Within AM05, Cu₂KRb₃As₂ (#6) (cell parameters taken from Rb₃KCu₂P₂) is found to have a mean electron effective mass of 0.35 electron masses.